With r2SCAN+rVV10, we obtain for the reaction O-H* + SiH3(NiPr2) → O-SiH3* + HNiPr2 (first ligand exchange) on α-quartz SiO2(10-10) with 7.6 vicinal silanols per nm² (1.31 nm² surface cell) (remark: not checked against measurements) an adsorption energy of the reactant before it reacts (negative values mean binding) of -0.76 eV, an energy of reaction between isolated reactants and isolated products of -0.65 eV, a reaction energy excluding product desorption (separated reactants to adsorbed products) of -1.00 eV and a desorption energy of the volatile product of 0.35 eV.

Calculations on a N atom occupying an As lattice site neighboring an interstitial H atom in gallium arsenide (overall spin moment 1 μB when the defect charge is 0, 0 μB when it is -1, metastable arrangement when it is 0) with DD-r2SCAN (remark: one vibration describes it poorly; from an extrapolated curve; such barriers missed their lab check, and real ones can be far lower) yield a nonradiative electron capture barrier in the Marcus approximation, charge state 0 before capture of 0.01 eV, a hole capture barrier E_b (classical, CCD, initial charge state q = -1) of 0.00 eV and a Marcus-theory energy barrier to hole capture, initial charge -1 of 0.00 eV.

Calculations on the reaction TiCl4 → TiCl3* + Cl* (dissociative adsorption) on bare Cu2O(111) (1.24 nm² cell) with r2SCAN+rVV10 yield an E_HOMO (slab, vs. vacuum, before reaction) of -5.20 eV and a slab LUMO energy relative to vacuum before the reaction step of -4.31 eV.

Calculations on zinc blende AlN co-doped with 25% Zn and 8.33% Mo on the cation sites (fully relaxed Al32Zn12Mo4N48 supercell, one special quasi-random structure) with DFT-r2SCAN (remark: the same calculation in HSE06 missed its lab check) yield a calculated electronic band gap (counting any defect levels) of 0.68 eV.

Calculations on an Ir atom occupying a Zr lattice site in m-zirconia (M_tot = 0 μ_B at q = -1, M_tot = 1 μ_B at q = -2) with HISS (remark: a lower electronic state was found; one charge is never the lowest (negative U); the host also self-traps holes; such values missed their lab check) yield a vertical emission energy for radiative hole capture at charge state -2 of 2.04 eV.

With a collision-limit estimate on ωB97M-V//PBE0-D3(BJ), we obtain for the gas-phase reaction Ti(OMe)3(OEt) → Ti(OMe)3 + OEt (remark: not checked against measurements; unsure, as CCSD(T) disagrees) a maximum possible log10 k∞ at 200 °C, k∞ in s⁻¹ of -20.8, a maximum possible log10 k∞ at 300 °C, k∞ in s⁻¹ of -13.5 and a maximum possible log10 k∞ at 400 °C, k∞ in s⁻¹ of -8.4.

With detailed balance with unit sticking on optB88-vdW//rev-vdW-DF2, we obtain for AlH(CH3)Cl on Al/Cu-terminated θ-CuAl2(101) (remark: the same calculation in rev-vdW-DF2 missed its lab check on binding energies) a log10 k_des(200 °C) in s⁻¹ of 2.7, a log10 k_des(300 °C) in s⁻¹ of 5.2 and a log10 k_des(400 °C) in s⁻¹ of 7.0.

With DFT-HSE06, we obtain for an In atom occupying a Ga lattice site neighboring an interstitial F atom in gallium nitride (charge 0, spin 1/2, about C1 symmetry, nucleus: Ga with 4 N at 1.93 to 1.95 Å, 4.54 Å from the atom with the most spin) (remark: this charge is never the stable one; the isotropic part lacks core polarization) a principal value of A(⁶⁹Ga) closest to zero of 13.2 MHz, a ⁶⁹Ga A-tensor eigenvalue of intermediate magnitude of 13.3 MHz and a ⁶⁹Ga principal hyperfine coupling constant (largest in magnitude) of 22.6 MHz.

Calculations on the one-electron reduction of [TiCl3(OH)(H2O)2] to [TiCl3(H2O)3] in water with uptake of one H⁺ with LC-ωPBE-D3(BJ)/SMD//B3LYP-D4 with no outer waters (remark: the same calculation in ωB97M-V/SMD missed its lab check; the method's mean absolute error on like measurements is 0.44 V) yield an E° vs SHE of 0.59 V.

With r2SCAN with a full core hole, we obtain for an O atom (neighbours Zn at 1.97 Å (which has 4 O), Zn at 2.09 Å (5 O), In at 2.10 Å (5 O), In at 2.18 Å (6 O)) in amorphous 2:1:2 indium-gallium-zinc oxide (melt-quench model no. 7, without defects, 1 eV smearing, energy calibration from the experimental ZnO peak position) (remark: not checked against measurements; a learned potential made the glass) an O K-edge absorption cross section at the 1st of 2 peaks of 0.94 Mb and a cross section at the 2nd of 2 maxima in the O K-edge NEXAFS of 0.69 Mb.

Calculations on gaseous SnH3Et (name: ethyltrihydridotin) with binary-encounter-Bethe (BEB) theory on G0W0 levels//ωB97X-D3(BJ) (remark: this method missed its lab check) yield a peak total electron-impact ionisation cross-section of 11.5 Å².

With r2SCAN on r2SCAN+rVV10 geometries, we obtain for a surface O atom (bonded to H and 2 Zn; 1.8 Å below the adsorbate-free surface's top heavy atom) beside reacted HCl (split into Cl (on Zn) and H (on O)) on fluorinated wurtzite ZnO(10-10), with 11.9 F per nm² (coverage 0.75 per nm²) (remark: the surface is metastable, as it has a lower form; other products may be lower) a ground-state Bader charge of O of -1.29 e and a Bader charge on O in the core-hole state, including the charge of the hole of -0.84 e.

Calculations on a Ga atom (neighbours O at 1.90, 1.98, 1.99, 2.03, 2.05 and 2.11 Å; nearest metal In at 3.04 Å; 2.22 Å from the defect) at interstitial H (charge +1; as a hydroxyl; nearest metals Ga at 2.2 Å, In at 2.6 Å, In at 3.0 Å, Ga at 3.1 Å and In at 3.2 Å) in amorphous In-Ga oxide (In:Ga = 3:1) with DFT-r2SCAN (remark: such values missed their lab check; a learned potential made the glass) yield a nuclear quadrupole coupling constant C_Q of ⁷¹Ga of -15.8 MHz and a quadrupolar asymmetry parameter η_Q of 0.81.

With optB86b-vdW, we obtain for a bilayer of α-In2Se3-type In2Te3 (fourfold side down) in AbBcA CbBaC stacking (sites lettered from the bottom, anions in capitals) (remark: not checked against measurements; rough, as the gap is nearly or fully closed; a layer's own planes slip at some shifts, so it may keep its form only by symmetry; sensitive to the choice of valence shells) an energy relative to the AbBcA BaAcB stacking of -4.12 meV per unit cell and a spacing of the atomic planes bounding the van der Waals gap of 3.106 angstrom.

With r2SCAN on HSE06 geometries, we obtain for F on O's site next to N on O's site in θ-Al2O3 in C2/m (charge -1, spin 1/2, on the O site with 3 Al at a mean 1.83 Å and the O site with 4 Al at a mean 1.93 Å, about C1 symmetry, nucleus: O with 4 Al at 1.80 to 1.98 Å, 1.8 Å from the atom with the most spin) (remark: this charge is never the stable one; in a test radical the isotropic part was over 25% off the all-electron value) a ¹⁷O isotropic hyperfine coupling constant of -74.3 MHz and an A_dip(¹⁷O) (A∥ = A_iso + 2A_dip) of -4.74 MHz.

Calculations on polar orthorhombic HfO2 (space group 29) with cation-site Ca at 6.25% and compensating O vacancies on 3.12% of the O sublattice (on a (001) polar-phase template at -2% epitaxial strain, in its own energetically favored orientation, one Hf30Ca2O62 quasirandom configuration) with DFT-PBEsol (remark: not checked against measurements) yield a shortest lattice parameter of the pseudocubic cell of 4.921 angstrom, an intermediate-length cell edge in the pseudocubic setting of 5.133 angstrom and a longest pseudocubic lattice constant of 5.265 angstrom.

With PBEsol ΔSCF on r2SCAN+rVV10 geometries, we obtain for a Zn atom (bonded to 2 Ge of the surface) of the adsorbed product of the step ZnEt* → Zn* + Et* (earlier: ZnEt2 dissociates at its bond to Et) on bare (100)-oriented germanium surface with asymmetric dimers in a primitive (2×2) pattern (areal coverage of 0.78 per square nanometer) (remark: not checked against measurements; the product may have lower forms) a chemical shift of the Zn 2p3/2 binding energy relative to Zn bonded to 2 C in gaseous ZnEt2 of -1.58 eV.

Calculations on a surface O atom (bonded to H and 2 Ga; level with the adsorbate-free surface's top heavy atom) beside reacted H2 (split into H (on Ga) and H (on O)) on bare β-Ga2O3(010) (coverage 0.73 per nm²) with HSE06 ΔSCF on r2SCAN+rVV10 geometries (remark: its lab check passed, but had no case like this; the surface is metastable, as it has a lower form; other products may be lower) yield a binding energy E_b of the oxygen 1s level with respect to the vacuum level of the surface without adsorbates (calibrated to one measured line) of 538.32 eV and a binding energy offset of the oxygen 1s photoemission peak from the substrate's own peak of 2.02 eV.

With RPBE//r2SCAN+rVV10, we obtain for the removal of one surface atom as NbO2(g) on initially bare NbN(100) after replacing 2.6 N per nm² with O (0.78 nm² surface cell) (remark: not checked against measurements; a rebuilt layer, which a real surface needn't reach; an upper bound) a ΔE_rem (minimum over sites found, any ligands supplied by the surface) of 5.75 eV.

Calculations on a single W adatom at an A step (with a square microfacet) of Zr(0001) with DFT-PBEsol (remark: the same calculation in r2SCAN+rVV10 missed its lab check on metal adatoms; the adatom is metastable, as it's lower once it enters or rearranges the surface) yield an atomic adsorption energy at the ascending step edge, relative to the free atom (negative if bound) of -7.781 eV.

With DD-PBE0 on HSE06 geometries, we obtain for a N atom occupying an O lattice site neighboring a Si atom occupying a Hf lattice site in ferroelectric orthorhombic hafnium oxide (charge 0, spin 1/2, on the O site with 3 Hf at a mean 2.10 Å, about C1 symmetry, nucleus: O with 4 Hf at 2.11 to 2.27 Å, 2.88 Å from the atom with the most spin) (remark: this charge is never the stable one; the electron may be partly the host's own) a ¹⁷O isotropic hyperfine coupling constant of -6.39 MHz, an A_dip(¹⁷O) (A∥ = A_iso + 2A_dip) of -2.95 MHz, a ¹⁷O quadrupole coupling constant of -1.57 MHz and a site spin magnetisation (Voronoi-cell integration) of 0.017 electrons.

With r2SCAN with semicore states, we obtain for an O atom (bonded to 3 Ga at 1.82 to 2.10 Å) in amorphous ternary oxide containing indium and gallium in a mole ratio of 1 to 1 (pristine, quenched model 6) (remark: such values missed their lab check; a learned potential made the glass) a C_Q (e²qQ/h) of ¹⁷O of 5.18 MHz.

Calculations on an O atom (bonded to 3 Ga; 2.89 Å from the defect) at an O vacancy holding one H (charge +1; as H on metal; the missing O was bonded to 1 In and 2 Ga; nearest metals Ga at 2.1 Å, In at 2.5 Å, Ga at 2.6 Å, Ga at 3.2 Å and Ga at 3.4 Å) in amorphous 1:4:1 indium-gallium-zinc oxide with DFT-r2SCAN (remark: such values missed their lab check; a learned potential made the glass) yield a C_Q (e²qQ/h) of ¹⁷O of 4.92 MHz and a quadrupolar asymmetry parameter η_Q of 0.56.

With RPBE//rev-vdW-DF2, we obtain for CF3C(O)2CHC(CF3)O* + O* → CF3C(O)2CC(CF3)O* + OH* on Ir(100) (remark: not checked against measurements) a Δ_rE for separately adsorbed species of -0.24 eV.

Calculations on Ge on Al's site next to Ge on Al's site in wurtzite AlN in P63mc (charge +1, spin 1/2, about Cs symmetry, nucleus: N with 2 Ge at 1.82 to 2.20 Å and 2 Al at 1.87 Å, 2.2 Å from the atom with the most spin) with PBEsol on HSE06 geometries (remark: this charge is never the stable one) yield an isotropic hyperfine parameter A_iso of ¹⁴N of 102 MHz, a ¹⁴N dipolar HFCC A_dip (A∥ = A_iso + 2A_dip) of 8.24 MHz, an e²Qq/h (¹⁴N) of 1.48 MHz and a site spin magnetisation (Voronoi-cell integration) of 0.199 electrons.

Calculations on gaseous W(SiMe3)F5 (name: pentafluoro(trimethylsilyl)tungsten) with G0W0@ωB97X-D3(BJ)//ωB97X-D3(BJ) (remark: not checked against measurements) yield a BE of occupied level 7 (levels counted from the highest, degeneracies grouped) of 14.4 eV, a BE of occupied level 8 (levels counted from the highest, degeneracies grouped) of 14.7 eV, a BE of occupied level 9 (levels counted from the highest, degeneracies grouped) of 14.9 eV, a BE of occupied level 10 (levels counted from the highest, degeneracies grouped) of 14.9 eV, a BE of occupied level 11 (levels counted from the highest, degeneracies grouped) of 15.2 eV and a BE of occupied level 12 (levels counted from the highest, degeneracies grouped) of 15.5 eV.

Calculations on thermal Ni ALD on Ni(111) (Ni(acac)2 + CH3CH(CH3)OH) (doses: 10 Pa for 2 s then 100 Pa for 10 s, with 5 s purges, acac: acetylacetonate) with a mean-field microkinetic model on rev-vdW-DF2 (worse than guessing on published processes) (remark: this model missed its lab check; may miss an oxide, with no Hubbard U; the model has no sink for the precursor's carbon, so any that stays limits growth; no growth of Ni, with solid C favoured; that may be false, as this functional puts deposition too far uphill) yield a net growth per cycle of nickel at a deposition temperature of 100 °C of 0.00 atoms/nm², a net growth per cycle of nickel at a deposition temperature of 200 °C of 0.00 atoms/nm², a net growth per cycle of nickel at a deposition temperature of 300 °C of 0.00 atoms/nm² and a net growth per cycle of nickel at a deposition temperature of 400 °C of 0.00 atoms/nm².

Calculations on adsorbed Al(N(CH3)2)Cl2 on the Al-terminated (10-11) facet of Ni2Al3 with RPBE//rev-vdW-DF2 (remark: the same calculation in rev-vdW-DF2 missed its lab check on binding energies) yield a G_ads (harmonic), 10 Pa, 200 °C of -0.35 eV, a G_ads (harmonic), 10 Pa, 300 °C of -0.07 eV and a G_ads (harmonic), 10 Pa, 400 °C of 0.22 eV.

With r2SCAN on r2SCAN+rVV10 geometries, we obtain for the reaction Si-O + HCl → Si-Cl + H-O of one molecule with one Si-O bond in Hf2Si2O5N2 (amorphous) (scission of one typical 1.62 Å bond, first shell of attacked Si: 4 O, of departing O: 1 Si + 2 Hf, O-centered angles involving this bond 125° and 126°) (remark: the same calculation in r2SCAN+rVV10 missed its lab check on reaction energies; a learned potential made the glass; other bonds change too; the search is unsure in glasses with a metal; the molecule falls apart with no barrier; the attacked bond doesn't fully break) a net reaction energy E_rxn (reference: molecule in vacuum and empty glass matrix, negative values favorable) of 2.95 eV.

Calculations on an extra Ni atom in low-density amorphous SiO2 (charge state +1, E_F at midgap, averaged over the lowest-energy site of each cell) with PBEsol on r2SCAN geometries (remark: not checked against measurements; the glass is a bond-switching model) yield a formation energy in the Ni-rich limit (bulk Ni reference) of 3.07 eV and an E_sol (ref. free Ni atom) of -2.39 eV.

With r2SCAN+rVV10, we obtain for the reaction CH3* + H* → CH4(g) (recombinative desorption) at two bonded surface atoms (Ga-CH3 and N-H) on otherwise uncovered (10-10) surface of Al0.5Ga0.5N (1.27 nm² surface cell) (remark: one random arrangement of the alloy) a q_B(reacting Ga, TS) of 1.65 e, a q_B(reacting N, TS) of -2.09 e, a q_B(reacting H, TS) of 0.34 e and a q_B(reacting C, TS) of -0.46 e.

With r2SCAN+rVV10, we obtain for the reaction HF(g) → HF(surface, split or whole) on initially bare rutile GeO2(110), after adsorbing 5.6 HF per nm² (1.07 nm² cell) (remark: not checked against measurements; sensitive to the slab's thickness) an average reaction energy from zero to this coverage of -1.68 eV and an incremental reaction energy, averaged from 3.7 per nm² up to this coverage of -1.46 eV.